Computed values

Compound & Space group & Case & Method & Remark & Smallest-magnitude principal component of A(²⁷Al) [MHz] & Intermediate-magnitude principal value of the ²⁷Al hyperfine tensor [MHz] & Aluminum-27 A-tensor principal value with the largest magnitude [MHz] \\
\hline
alpha-aluminum oxide & R-3c & Zr dopant on an Al site, charge 0, spin 1/2, about C1 symmetry, nucleus: Al with 6 O at 1.84 to 1.97 Å, 3.57 Å from the atom with the most spin & hybrid DFT (HSE06) & the isotropic part lacks core polarization & 4.05 & 4.14 & 5.82 \\
aluminum nitride (AlN) & - & C in an interstitial position, charge 0, spin 1, about Cs symmetry, nucleus: Al with 3 N at 1.86 to 1.87 Å and 1 C at 1.91 Å, 1.91 Å from the atom with the most spin, mean of 2 alike & hybrid DFT (HSE06) & the ground state is unsure; the isotropic part lacks core polarization & 68.7 & 69.7 & 93.5 \\